crystal & case & functional & remark & s-orbital spin population in the atom's PAW sphere [electrons] & p-electron spin moment of the atom within its PAW sphere [electrons] \\
\hline
InGaZnO$_{4}$ (amorphous, low density, 4.75 g/cm³) & O atom (neighbours Ga at 1.91 Å (which has 4 O), Zn at 1.95 Å (4 O), In at 2.15 Å (5 O), In at 2.49 Å (5 O); H at 2.24 Å; 2.24 Å from the defect) at interstitial H (charge 0; as H on metal; nearest metals In at 2.3 Å, In at 2.5 Å, In at 2.6 Å, Ga at 2.7 Å and In at 2.8 Å) & HSE06 on r²SCAN geometries & a learned potential made the glass; the structure isn't a minimum in HSE06; this form is never the stable one in HSE06 & 0.003 & 0.066 \\